Simulation summary

r2SCAN+rVV10 predicts that a free-standing (010) film of 6 cation layers cut from antipolar orthorhombic (Pbca) Hf0.5Zr0.5O2 (indexed on a 10.0 × 5.2 × 5.1 Å cell, Hf and Zr in alternate planes, with 2 × (O replaced by NH) on each face per 51 Å² cell) (remark: not checked against measurements; sensitive to the arrangement of H) has an average bond distance in metal layer 1 counting from the face with the higher vacuum energy of 2.081 Å, an average bond distance in metal layer 2 counting from the face with the higher vacuum energy of 2.137 Å, an average bond distance in metal layer 3 counting from the face with the higher vacuum energy of 2.140 Å, an average bond distance in metal layer 4 counting from the face with the higher vacuum energy of 2.139 Å, an average bond distance in metal layer 5 counting from the face with the higher vacuum energy of 2.136 Å and an average bond distance in metal layer 6 counting from the face with the higher vacuum energy of 2.082 Å.